Simulation summary

1. clean ruthenium (0001) surface, inhibitor layer of benzenethiol (bound by PhSH → C6H5* + S* + ½ H2), surface cell area 1.57 nm², 0.6 molecules nm⁻²: r2SCAN+rVV10 (remark: the first product reacted further; this form may be reached only by further steps) mean length of the C-Ru bonds to the surface 2.27 Å, mean Bader charge of a molecule's largest adsorbed fragment -0.56 e, change in the cell's dipole moment from the uninhibited surface (positive if its positive end points outward) 0.44 e Å